The etch step (*Si)Si(OH)3 + HF(g) → *SiH + SiF(OH)3(g) (HF breaking the last Si-Si back bond; once the site has reacted with 2 H2O) on (2×1)-reconstructed Si(100) carrying one H on every dimer atom (1.18 nm² cell) was studied in ωB97M-V//r2SCAN+rVV10 (remark: not checked against measurements), where its adsorption energy of the reactant in the initial state, negative when bound equals -0.44 eV, its overall reaction energy, separated reactants to separated products equals -1.52 eV, its reaction energy from the separated reactants to the adsorbed products, before desorption equals -1.99 eV and its product desorption energy equals 0.47 eV.

Within RPBE//r2SCAN+rVV10, the reaction Si2H6(g) → SiH3* + SiH3* (dissociative adsorption) at the two atoms of one dimer (bare Si and bare Si) on H-terminated Si(001)-(2×1) apart from the reaction site, with one subsurface P atom directly below the reaction site (2.36 nm² cell) (remark: not checked against measurements) is found to have a ΔE_ads before reaction (negative if bound) of 0.36 eV and an energy change on going from the separated reactants to the product of -0.92 eV.

The etch step (*Ge)(*Si)SiF2 + HF(g) → (*Ge)SiF3 + *SiH (HF breaking the Si-Si back bond; once the site has reacted with 1 HF) on Si0.5Ge0.5(100)-(2×1), with one H on each dimer atom (at the Si that starts bonded to F at 1.60, F at 1.61, Si at 2.35 and Ge at 2.39 Å, whose 2.35 Å bond breaks, 1.22 nm² cell) was studied in HSE06-D3(BJ)//r2SCAN+rVV10 with a ωB97M-V cluster correction (remark: not checked against measurements; one random arrangement of the alloy), where its energy of adsorption before reaction (negative = favourable) equals -0.25 eV and its E_rxn (product minus isolated reactants) equals -1.33 eV.

The reaction O-GaMe2* + N2O → O-GaMe(OMe)* + N2 (oxidant's insertion; following O-H* + GaMe3 → O-GaMe2* + CH4; the grafted Ga is bonded to one O and one OH of the surface) on hydroxylated β-Ga2O3 substrate, (010) face, OH site density 5.8 nm^-2 (terminal) and 5.8 nm^-2 (bridging) (1.37 nm² cell) was studied in ωB97M-V//r2SCAN+rVV10 (remark: not checked against measurements), where its ΔE_ads before reaction (negative if bound) equals -0.41 eV, its reaction energy ΔE, separated reactants → separated products equals -3.36 eV, its ΔE_rxn from the separated reactants to the separated products, at the most favourable site found equals -3.99 eV, its reaction energy from separated reactants to adsorbed products, before desorption equals -3.57 eV and its desorption energy of the gaseous product equals 0.21 eV.